DFT results

formula & symmetry & system & functional & remark & result \\
\hline
Ge5Si7 & P3m1 & - & PBE & doubtful: the gap is so narrow that the bands may be inverted & hole effective mass (harmonic mean over directions) 0.151 mₑ \\
Ta3V8W & R3m & -1.2% biaxial strain in the (0001) plane & LAK & - & mean density of states in a window of roughly ±0.4 eV centred on E_F 0.708 states/eV per atom \\